Calculated properties

r2SCAN run on N_O with added H near the a-Al2O3/a-InGaZn4O7 interface, at a depth of 2.2 Å in amorphous InGaZn4O7 from interface 1 (remark: one site in one model; one charge is only metastable; the glass itself may hold the carrier; the passivant doesn't stay bonded at the defect; includes a wider rearrangement of the stack; its depth differs with its charge; the same calculation in HSE06 missed its lab check) finished: ε(+3/+2) − E_VBM, a-InGaZn4O7 = -0.04 eV
HSE06 run on Hf-site In near the a-HfO2/a-InGaZn4O7 interface, site in the amorphous HfO2 film, 6.0 Å off interface 2, CN = 6 (O) (remark: one site in one model; a metastable level; involves a charge at which the stack's own anions bond to each other; this method missed its lab check) finished: ε(+1/0) − E_VBM, a-InGaZn4O7 = 2.07 eV, trap depth below the conduction band of amorphous InGaZn4O7, +1/0 transition = 0.40 eV, ε(+1/0) − E_VBM, a-HfO2 = 1.92 eV, trap depth below the conduction band of amorphous HfO2, +1/0 transition = 3.64 eV